First-principles data

formula, space group, case, functional, remark, result
SrPbZn2Cl8, I-4, on the lattice of SrCaZn2Cl8, GGA-PBEsol, -, median optical excitation energy 8.160 eV
2H-AgAlO₂, -, +2.4% (112̄0) biaxial strain, GGA-PBEsol, -, median optical excitation energy 4.544 eV; energy relative to the unstrained structure 15.36 meV/atom; mean in-plane stress σ_∥ (positive = tensile) 9.220 GPa
CaHF, F4̄3m, -, HSE06+BSE, -, median optical excitation energy 7.459 eV
KRbU₂O₆, Fm3̄m, +2% strain applied along the [111] axis, HSE, doubtful: the result may have an error that comes from the set-up or the analysis, median optical excitation energy 10.34 eV
BeK2F4, I-42m, -, r²SCAN, -, median optical excitation energy 19.29 eV
PbS, Cmcm, at a pressure of 8 GPa, mBEEF, -, median optical excitation energy 3.442 eV
TlI-type SnS, -, -, SCAN, -, median optical excitation energy 2.779 eV
Sr₂Y₂O₅, P4/mmm, -, GGA-PBEsol, -, median optical excitation energy 7.502 eV
Mg₂Ge₅ZnO₈, P4mm, at a pressure of 2 GPa, r2SCAN+rVV10, -, median optical excitation energy 5.592 eV
CaTiF6, R-3, -, HLE17, -, median optical excitation energy 8.561 eV
SrCuSeF, P4/nmm, +1.5% biaxial strain in the (001) plane, r²SCAN, -, median optical excitation energy 6.008 eV; energy relative to the unstrained structure 2.377 meV/atom; mean in-plane stress σ_∥ (positive = tensile) 1.456 GPa
KAlSe₂O₈, P3̄m1, at a pressure of 8 GPa, r²SCAN, -, median optical excitation energy 11.69 eV